Simulation summary

r2SCAN+rVV10 predicts that LaYIn2Se4 [P2/m] has a conduction-band effective mass of 0.75 mₑ.